formula  space group  case  theory  remark  result
intact In–O bond close to the interface between amorphous SiO2 and the amorphous InGaZnO4 beneath it (model 2)  -  0.4 Å into the amorphous SiO2 from interface 1, total charge 0, reaction: In-O + HF → In-F + H-O  HISS + transition-state theory with a kT/h prefactor  one path at one site in one model; the bonds that change differ from those named; not checked against measurements  log10 of the zero-point-corrected forward rate per second (at 125 °C) -6.8; log10 of the zero-point-corrected forward rate per second (at 400 °C) 1.5
gas-phase EI fragmentation IrF3Cl + e⁻ → [IrF2Cl]⁺ + F + 2e⁻  -  -  B2GP-PLYP-D3(BJ)//ωB97X-D3(BJ)  not checked against measurements; a ground state's spin is unsure  thermochemical threshold energy at 0 K 13.74 eV
O at the asymmetric 52.2° grain boundary (3 -4 0)/(2 -11 10) (Σ75) in fcc Cu  -  lowest arrangement found, 4.17 solute atoms per nm²  PBEsol + Landauer transport  the same calculation in r2SCAN missed its lab check on pure metals' clean boundaries; the solute changed the boundary's structure  specific resistance added to the clean boundary's 0.462 fΩ m²; specific resistance 0.657 fΩ m²; mean electron reflection probability 43.4 %; Landauer conductance per area 0.6613 ×10¹⁵ S/m²
bare (110)-oriented tungsten surface  -  ordered monolayer of the thiol C10H5F17S (R-SH → RS* + ½ H2, R = 1H,1H,2H,2H-perfluorodecyl), molecules packed at 2.83 per nm², 1 to a cell  BEEF-vdW on rev-vdW-DF2 geometries  not checked against measurements  reaction energy per molecule (from the uncoated surface and the gas, negative if favourable) -2.99 eV; work function of the uncoated surface 5.07 eV
the gas-phase ion-pair formation e⁻ + YH(vinyl)2 → YH(vinyl)⁺ + C2H3⁻ + e⁻  -  -  r2SCAN-D4//ωB97X-D3(BJ)  not checked against measurements  thermochemical threshold energy at 0 K 8.54 eV
the reactant complex of the gas-phase protolysis GaF3 + CH3OH → Ga(CH3O)F2 + HF  -  singlet  ωB97X-D3(BJ)  -  H-F distance (bond that the reaction forms) 2.60 Å; H-F Mayer bond order (bond that the reaction forms) 0.00
polar orthorhombic (Pca21) HfO2 with Ti on 6.25% of the cation sites  -  (111) film at -2% biaxial strain, one quasi-random Hf30Ti2O64 cell, single domain, axis 1 the long one and 3 along the polarization as counted from fluorite  DFT (r2SCAN)  not checked against measurements  piezoelectric constant e33 -1.57 C/m²; piezoelectric constant e31 -1.65 C/m²; piezoelectric constant e32 -1.66 C/m²; piezoelectric constant e15 -0.27 C/m²; piezoelectric constant e24 0.75 C/m²
SiO2-covered Si(001) (model #3)  -  added F atom (bonded to 1 Si at 1.58 Å; 4.1 Å into the amorphous SiO2 from the interface) at a Si dangling bond (backed by three O) with added F (charge 0; 3.9 Å into the amorphous SiO2 from the interface) in a stack  PBEsol ΔSCF on HSE06 geometries  atoms' shifts narrowly missed their lab check; one small model of the interface  core-level F 1s binding energy (from the valence band maximum of Si, calibrated to one measured line) 686.82 eV
splitting of surface-bound SiIOCH(CH2N(CH3)2)(CH3) into surface-bound SiOCH(CH2N(CH3)2)(CH3) and one I adatom on the NiSi2(111) slab terminated by silicon  -  -  r2SCAN+rVV10//rev-vdW-DF2  not checked against measurements  reaction energy (each species adsorbed separately) -0.20 eV
α-quartz silicon dioxide  -  H interstitial defect, charge +1, C1 symmetry, atom: the defect's H, with 1 O as neighbours  DFT (r2SCAN)  may depend on the cell's size and k-points  distance H···O (to the nearest acceptor that the O-H faces) 1.93 Å; distance O···O (to the nearest acceptor that the O-H faces) 2.93 Å; angle O-H···O (to the nearest acceptor that the O-H faces) 179 degrees
a-Al2O3 with a surface OH coverage of 7.2 per nm²  -  Mo(CO)6 adsorbed on a full inhibitor layer of butylamine (bound by BuNH2 + OH* → C4H10N* + H2O; 3.6 per nm²), less one molecule per cell,, simulation cell cross-section 1.11 nm²  HSE06-D3(BJ)//r2SCAN+rVV10  not checked against measurements; one patch of a glass that a learned potential made; the slab has a lower form  molecular adsorption energy (negative if bound) -0.70 eV
Li7Pb2  P-3m1  r2SCAN structure  PBEsol + Boltzmann transport with a constant mean free path  the same calculation in r2SCAN missed its lab check; so anisotropic that a polycrystal's value can lie far from the mean  apparent carrier density from the size of the mean Hall coefficient at 295 K 0.686 ×10²² cm⁻³; Hall mobility at 295 K per nm of mean free path 3.77 cm²/(V s)